the reaction CH2CHO* → CH2CO* + H* on Cu(111) | r2SCAN+rVV10//rev-vdW-DF2 (remark: the same calculation in rev-vdW-DF2 missed its lab check) | activation barrier from the adsorbed reactant: 1.26 eV
V_O with 2 added F near the a-HfO2/a-InGa3Zn2O8 interface, d_int = 2.0 Å (in a-HfO2, from interface #1) | hybrid DFT (HSE06) (remark: one site in one model; a metastable level; this method missed its lab check) | transition level above valence band of amorphous InGa3Zn2O8 (+1/0): 1.44 eV
amorphous SiO2 with 4.1 OH per nm², reaction O-H* + IiPr → O* and (IiPr·H)* (IiPr = 1,3-diisopropylimidazol-2-ylidene), 1.45 nm² cell | ωB97M-V//r2SCAN+rVV10 (remark: not checked against measurements; one patch of a glass that a learned potential made; the reference surface relaxed to a lower form; the slab has a lower form) | reaction energy (from the separated reactants to the adsorbed products): -2.36 eV
amorphous HfO2 (6.7 F nm⁻²), reaction Hf(NH3)* + 4 F* → Hf vacancy + HfF4(NH3)(g) at a top Hf atom (originally bonded to 5 F and 1 O), in-plane supercell area: 1.19 nm2 | r2SCAN+rVV10 (remark: not checked against measurements; a state may be metastable; one patch of a glass that a learned potential made; the surface is metastable, as it has a lower form) | desorption energy of the etch product: 4.70 eV
gas-phase reaction Si(CH3)3(OH) → Si(CH3)2(O) + CH4 | RPBE//PBE0-D3(BJ) (remark: not checked against measurements) | reaction enthalpy at 298 K: 118.0 kJ/mol
surface reaction HCOO_ads → HCO_ads + O_ads on single-crystal Mo(111) | rev-vdW-DF2 (remark: this method missed its lab check) | activation barrier from the adsorbed reactant: 0.73 eV
OH adsorbed on Si(100)-(2×1), with one H on each dimer atom, coverage 0.85 per nm², intact | r2SCAN+rVV10 (remark: a bond of the surface opens) | shortest bond from adsorbate O to surface Si: 1.67 Å | largest change in O-H bond length on adsorption: -0.012 Å
Ta(CH3)3Cl* dissociation to Ta(CH3)2Cl* + CH3* on Al3Ta(110)-Al | harmonic transition-state theory on RPBE//rev-vdW-DF2 | log10 of the forward rate constant in s⁻¹ (200 °C): 8.4 | log10 of the forward rate constant in s⁻¹ (300 °C): 9.4 | log10 of the forward rate constant in s⁻¹ (400 °C): 10.1 | log10 of the backward rate constant in s⁻¹ (300 °C, per site at unit coverages): 7.7